DFT results

AlNaSi (space group F-43m) by PBEsol (remark: without LO-TO splitting) => highest-frequency Γ mode without LO–TO splitting 334 cm-1